Computed values

| crystal | system | method | remark | increase in I<sub>IR</sub> per cell, reported as one line of the same peak amplitude [km/mol] |
|---|---|---|---|---|
| α-cristobalite SiO<sub>2</sub>(101) surface with 4.9 single silanol groups per nm² | gain peak (mostly the O-H stretch of weakly hydrogen-bonded OH bonded to Si) in the infrared difference spectrum (after less before, reacting groups only, field normal to the surface, 20 cm-1 line width) of the step O-MoCl4* + H2O → O-MoCl3(OH)* + HCl (earlier: MoCl5 binds at O-H and loses Cl as HCl), slab model with a cell area of 1.6 nm² | r²SCAN+rVV10 | not checked against measurements; the product may have lower forms | 84 |
| otherwise H-terminated Si(110) | gain peak (mostly the Si-H stretch of SiH bonded to three Si) in the infrared difference spectrum (after less before, reacting groups only, field normal to the surface, 20 cm-1 line width) of the step SiH2Cl2(g) → SiHCl2* + H* (at two bonded surface atoms (bare Ge and bare Ge)), slab model with a cell area of 1.3 nm² | r²SCAN+rVV10 | not checked against measurements; this method's intensities are noisy on Si and Ge, and weak ones by twofold or more; the product may have lower forms | 11 |